Calculated properties

Task: estimate the ωB97X-D3(BJ) result for the reactant complex (RC) for the ligand-exchange reaction Si(OCH3)4 + Zn(C2H5)2 → Si(CH2CH3)(OCH3)3 + Zn(C2H5)(CH3O) in the gas phase (2S+1 = 1).
Answer: r(Zn–O) for the bond made in the reaction 2.39 angstrom and Zn-O Mayer bond order (bond formed by the reaction) 0.07

Task: estimate the ωB97X-D3(BJ) result for the vapor-phase protolysis ZnCl2 + CH3CH(CH3)OH -> Zn(CH3CH(CH3)O)Cl + HCl.
Answer: d(Zn–O) of the new bond in the first product 1.77 angstrom, MBO(Zn–O) for the new bond in the first product 0.97, Hirshfeld stockholder charge on the first product's zinc atom 0.58 e, r(H–Cl) for the bond formed in the second product 1.28 angstrom and H-Cl Mayer BO (bond formed, product 2) 0.99